First-principles data

Q: What does r2SCAN give for Ni-site Ru at the commensurate NiAl(110)/TaN(0001) heterointerface, with TaN in the WC structure type and Ta-terminated (Γ = 1/1.51 atoms/nm², 13:20 interface supercell, twisted by 16.1°, TaN lattice strained 1.5% and -0.6%) (remark: not checked against measurements; an idealized interface, with no sites tried inside the TaN; the host has moments that may be an artifact; the conductor would break within itself first)?
A: The free-surface segregation energy from a substitutional site in bulk NiAl (negative if bound) (solute on the NiAl fracture surface) is 0.03 eV.